First-principles data

crystal; space group; functional; remark; formation energy [eV atom⁻¹]; measured
LuY; Pm-3m; PBE; -; 0.12; -
ZnSiPAs; R3m; PBE; -; -0.09; -
ScGa2AlN4; P-42m; PBE; -; -0.92; -
Lu₂Pb₂O₇; Fd3̄m; PBE; -; -1.97; -
In₂GaAlSe₆; Cm; rSCAN; doubtful: it includes the strain energy of another functional's geometry; -0.74; -
GaScN₂; P3m1; LDA; -; -1.28; -
In₂PCl; P6̄m2; PBE; doubtful: it includes the strain energy of another functional's geometry; -0.28; -
InN; -; MS2; doubtful: it includes the strain energy of another functional's geometry; 0.05; formation enthalpy = -17 kJ/mol